DFT results

monoclinic strontium mercury rhenium oxide (SrHgRe$_{2}$O$_{8}$) in C2/m, No. 12
functional: r2SCAN+rVV10
V$_{zz}$ at the Hg nucleus: 1.42 ×10²¹ V/m²
mercury electric field gradient (EFG) asymmetry parameter: 0.15

tetragonal intermetallic Ti$_{3}$Cu$_{2}$Au$_{2}$ in I4/mmm, No. 139
functional: r²SCAN
V$_{zz}$ at the Au nucleus: -16.9 ×10²¹ V/m²
gold electric field gradient (EFG) asymmetry parameter: 0.00

trigonal ordered Mg$_{0.5}$Hg$_{0.5}$Se in P3m1, No. 156
functional: r2SCAN+rVV10
V$_{zz}$ at the Hg nucleus: -1.35 ×10²¹ V/m²
mercury electric field gradient (EFG) asymmetry parameter: 0.00

tetragonal strontium palladium gold germanide (SrPd$_{2}$AuGe) in P4/nmm, No. 129
functional: r²SCAN
V$_{zz}$ at the Au nucleus: -24.6 ×10²¹ V/m²
gold electric field gradient (EFG) asymmetry parameter: 0.00
absolute value of the nuclear quadrupole coupling constant of gold: 326 MHz
Au NQR frequency ν$_{NQR}$ (highest line): 163 MHz

monoclinic intermetallic Pd$_{2}$Cu$_{2}$Ag$_{2}$Au in C2/m, No. 12
functional: r²SCAN
V$_{zz}$ at the Au nucleus: -8.75 ×10²¹ V/m²
gold electric field gradient (EFG) asymmetry parameter: 0.13

monoclinic Hg$_{2}$As$_{3}$Br in C2/c, No. 15
functional: r2SCAN+rVV10
V$_{zz}$ at the Hg nucleus: -54.8 ×10²¹ V/m²
mercury electric field gradient (EFG) asymmetry parameter: 0.12
absolute value of the nuclear quadrupole coupling constant of mercury: 513 MHz
Hg NQR frequency ν$_{NQR}$ (highest line): 257 MHz

rhombohedral platinum copper germanide (Pt$_{2}$CuGe$_{4}$) in R$\bar{3}$m, No. 166
functional: r²SCAN
V$_{zz}$ at the Pt nucleus: -2.74 ×10²¹ V/m²
platinum electric field gradient (EFG) asymmetry parameter: 0.00

trigonal thallium magnesium mercury fluoride (Tl$_{3}$MgHg$_{2}$F$_{9}$) in P$\bar{3}$m1, No. 164
functional: r²SCAN
V$_{zz}$ at the Mg nucleus: 0.018 ×10²¹ V/m²
absolute value of the nuclear quadrupole coupling constant of magnesium: 0.087 MHz
Mg NQR frequency ν$_{NQR}$ (highest line): 0.026 MHz
V$_{zz}$ at the Hg nucleus: 1.70 ×10²¹ V/m²
mercury electric field gradient (EFG) asymmetry parameter: 0.00

rhombohedral intermetallic Y$_{4}$PtZn$_{2}$Al in R$\bar{3}$m, No. 166
functional: r²SCAN
V$_{zz}$ at the Pt nucleus: 9.24 ×10²¹ V/m²
platinum electric field gradient (EFG) asymmetry parameter: 0.00

orthorhombic intermetallic La$_{2}$PtZn$_{3}$ in Pmm2, No. 25
functional: r²SCAN
V$_{zz}$ at the Pt nucleus: 40.1 ×10²¹ V/m²
platinum electric field gradient (EFG) asymmetry parameter: 0.12

Y2Au2Sn in P42/mnm
functional: r²SCAN
V$_{zz}$ at the Au nucleus: -10.5 ×10²¹ V/m²
gold electric field gradient (EFG) asymmetry parameter: 0.15
absolute value of the nuclear quadrupole coupling constant of gold: 139 MHz
Au NQR frequency ν$_{NQR}$ (highest line): 69.5 MHz

monoclinic iridium phosphide (IrP$_{4}$) in P2$_{1}$/c, No. 14
functional: r²SCAN
V$_{zz}$ at the Ir nucleus: 13.7 ×10²¹ V/m²
iridium electric field gradient (EFG) asymmetry parameter: 0.60
absolute value of the nuclear quadrupole coupling constant of iridium: 270 MHz
Ir NQR frequency ν$_{NQR}$ (highest line): 143 MHz

tetragonal intermetallic YScZn in I4mm, No. 107
functional: r²SCAN
V$_{zz}$ at the Y nucleus: -3.16 ×10²¹ V/m²
yttrium electric field gradient (EFG) asymmetry parameter: 0.01
V$_{zz}$ at the Sc nucleus: -0.23 ×10²¹ V/m²
scandium electric field gradient (EFG) asymmetry parameter: 0.93
absolute value of the nuclear quadrupole coupling constant of scandium: 1.22 MHz
Sc NQR frequency ν$_{NQR}$ (highest line): 0.236 MHz

orthorhombic sodium lithium mercury bromide (Na$_{2}$LiHgBr$_{5}$) in Cmc2$_{1}$, No. 36
functional: r2SCAN+rVV10
V$_{zz}$ at the Hg nucleus: -9.62 ×10²¹ V/m²
mercury electric field gradient (EFG) asymmetry parameter: 0.19

monoclinic iridium aluminum germanide (Ir$_{2}$Al$_{8}$Ge) in C2/m, No. 12
functional: r²SCAN
V$_{zz}$ at the Ir nucleus: -7.63 ×10²¹ V/m²
iridium electric field gradient (EFG) asymmetry parameter: 0.47
absolute value of the nuclear quadrupole coupling constant of iridium: 151 MHz
Ir NQR frequency ν$_{NQR}$ (highest line): 78.0 MHz

tetragonal barium gold telluride (BaAu$_{2}$Te$_{2}$) in I4$_{1}$/amd, No. 141
functional: r2SCAN+rVV10
V$_{zz}$ at the Au nucleus: -43.3 ×10²¹ V/m²
gold electric field gradient (EFG) asymmetry parameter: 0.14

trigonal HgMnTeO$_{6}$ in P312, No. 149
functional: r2SCAN+U
V$_{zz}$ at the Hg nucleus: -6.19 ×10²¹ V/m²
mercury electric field gradient (EFG) asymmetry parameter: 0.00
absolute value of the nuclear quadrupole coupling constant of mercury: 58.0 MHz
Hg NQR frequency ν$_{NQR}$ (highest line): 29.0 MHz
V$_{zz}$ at the Mn nucleus: 1.02 ×10²¹ V/m²

rhombohedral sodium scandium protactinium selenide (Na$_{4}$Sc$_{3}$PaSe$_{8}$) in R$\bar{3}$m, No. 166
functional: r²SCAN
V$_{zz}$ at the Sc nucleus: -0.48 ×10²¹ V/m²
scandium electric field gradient (EFG) asymmetry parameter: 0.89
absolute value of the nuclear quadrupole coupling constant of scandium: 2.53 MHz
Sc NQR frequency ν$_{NQR}$ (highest line): 0.495 MHz

C10H24Br3HgN in P-1
functional: r2SCAN+rVV10
V$_{zz}$ at the Hg nucleus: 19.8 ×10²¹ V/m²
mercury electric field gradient (EFG) asymmetry parameter: 0.96

PtZn2 in Pnma
functional: r²SCAN
V$_{zz}$ at the Pt nucleus: -8.59 ×10²¹ V/m²
platinum electric field gradient (EFG) asymmetry parameter: 0.30

Sc3Au2In in P4/mmm
functional: r²SCAN
V$_{zz}$ at the Au nucleus: 3.32 ×10²¹ V/m²
gold electric field gradient (EFG) asymmetry parameter: 0.00
absolute value of the nuclear quadrupole coupling constant of gold: 44.0 MHz
Au NQR frequency ν$_{NQR}$ (highest line): 22.0 MHz

monoclinic sodium lead osmium oxide (NaPb$_{2}$OsO$_{6}$) in P2$_{1}$/c, No. 14
functional: r²SCAN
V$_{zz}$ at the Os nucleus: -4.59 ×10²¹ V/m²
osmium electric field gradient (EFG) asymmetry parameter: 0.94
absolute value of the nuclear quadrupole coupling constant of osmium: 95.4 MHz
Os NQR frequency ν$_{NQR}$ (highest line): 54.3 MHz

tetragonal intermetallic Hf$_{2}$FeAu in P4/mmm, No. 123
functional: r²SCAN
V$_{zz}$ at the Au nucleus: -18.2 ×10²¹ V/m²
gold electric field gradient (EFG) asymmetry parameter: 0.00
absolute value of the nuclear quadrupole coupling constant of gold: 241 MHz
Au NQR frequency ν$_{NQR}$ (highest line): 121 MHz

CaIrAl in Pbcm
functional: r²SCAN
V$_{zz}$ at the Ir nucleus: 16.6 ×10²¹ V/m²
iridium electric field gradient (EFG) asymmetry parameter: 0.40

BaPtAuAs2 in P4/nmm
functional: r²SCAN
V$_{zz}$ at the Au nucleus: -2.26 ×10²¹ V/m²
gold electric field gradient (EFG) asymmetry parameter: 0.00

Ta2NbIr in Ama2
functional: r²SCAN
V$_{zz}$ at the Ir nucleus: -2.02 ×10²¹ V/m²
iridium electric field gradient (EFG) asymmetry parameter: 0.63

hexagonal hafnium gold gallium carbide (Hf$_{4}$AuGaC$_{2}$) in P$\bar{6}$m2, No. 187
functional: r²SCAN
V$_{zz}$ at the C nucleus: 0.17 ×10²¹ V/m²

rhombohedral intermetallic LaNi$_{2}$Ir in R3m, No. 160
functional: r²SCAN
V$_{zz}$ at the Ir nucleus: 30.7 ×10²¹ V/m²
iridium electric field gradient (EFG) asymmetry parameter: 0.00

Zr2Rh4Ir2B in I4/mmm
functional: r²SCAN
V$_{zz}$ at the Ir nucleus: -11.7 ×10²¹ V/m²
iridium electric field gradient (EFG) asymmetry parameter: 0.00
absolute value of the nuclear quadrupole coupling constant of iridium: 231 MHz
Ir NQR frequency ν$_{NQR}$ (highest line): 116 MHz
V$_{zz}$ at the B nucleus: -0.38 ×10²¹ V/m²

monoclinic bismuth magnesium iridium oxide (Bi$_{2}$MgIrO$_{6}$) in P2$_{1}$/c, No. 14
functional: r²SCAN
V$_{zz}$ at the Ir nucleus: -20.6 ×10²¹ V/m²
iridium electric field gradient (EFG) asymmetry parameter: 0.53
absolute value of the nuclear quadrupole coupling constant of iridium: 407 MHz
Ir NQR frequency ν$_{NQR}$ (highest line): 213 MHz

C11H10AuCl4N in P-1
functional: r2SCAN+rVV10
V$_{zz}$ at the Au nucleus: 2.87 ×10²¹ V/m²
gold electric field gradient (EFG) asymmetry parameter: 0.94

triclinic AuSbCl$_{6}$ in P$\bar{1}$, No. 2
functional: r2SCAN+rVV10
V$_{zz}$ at the Au nucleus: -31.0 ×10²¹ V/m²
gold electric field gradient (EFG) asymmetry parameter: 0.10
absolute value of the nuclear quadrupole coupling constant of gold: 410 MHz
Au NQR frequency ν$_{NQR}$ (highest line): 205 MHz